* orthorhombic Sc₂Mg₅Zr [#38]: DFT-r2SCAN plasma frequency 1.99 eV, rms Fermi velocity 2.49 ×10⁵ m/s, resistivity times mean free path 33.2 ×10⁻¹⁶ Ω m², lowest plasma frequency 1.83 eV, highest plasma frequency 2.18 eV, resistivity times mean free path along best axis 27.5 ×10⁻¹⁶ Ω m²
* monoclinic Zr₂NiBi [#11]: DFT-r2SCAN plasma frequency 2.61 eV, rms Fermi velocity 2.87 ×10⁵ m/s, resistivity times mean free path 21.8 ×10⁻¹⁶ Ω m², lowest plasma frequency 1.70 eV, highest plasma frequency 3.41 eV, resistivity times mean free path along best axis 13.0 ×10⁻¹⁶ Ω m²